Computed values

Formula & Space group & Case & Method & Remark & Result \\
\hline
CdHgSTe & P3m1, no. 156 & +0.5% [0001] uniaxial strain & SevenNet-0+D3(BJ) (machine-learned potential) & - & softest optical mode frequency at q = 0 (negative if unstable) 22.38 cm⁻¹ \\
CuSnTeSe & R3m & - & PET-OMat-S (machine-learned potential) & - & softest optical mode frequency at q = 0 (negative if unstable) 66.97 cm⁻¹ \\
strontium gallium tantalate & I4/m, no. 87 & -1% [001] uniaxial strain & PBEsol & - & softest optical mode frequency at q = 0 (negative if unstable) -45.34 cm⁻¹; relative permittivity εr (electronic contribution, averaged over directions) 4.554; long-wavelength index of refraction (isotropic average) 2.134; signed birefringence (nε − nω) 0.011 \\
Ni3TeO6 & R3 & - & SevenNet-0 (machine-learned potential) & not the ground state & softest optical mode frequency at q = 0 (negative if unstable) 143.8 cm⁻¹ \\
scandium niobate & P-4m2, no. 115 & at 6 gigapascals & PET-OMat-S (machine-learned potential) & - & softest optical mode frequency at q = 0 (negative if unstable) -122.2 cm⁻¹ \\
Cs2Ag2TiSe4 & P42/mcm & - & PBEsol & - & softest optical mode frequency at q = 0 (negative if unstable) 26.20 cm⁻¹; relative permittivity εr (electronic contribution, averaged over directions) 5.668; long-wavelength index of refraction (isotropic average) 2.381 \\
SnC7 & P-43m, no. 215 & - & PBE & - & softest optical mode frequency at q = 0 (negative if unstable) 303.6 cm⁻¹ \\
CaZn2S2Se & P3m1, no. 156 & - & PET-OMat-S+D3(BJ) (machine-learned potential) & - & softest optical mode frequency at q = 0 (negative if unstable) 18.19 cm⁻¹ \\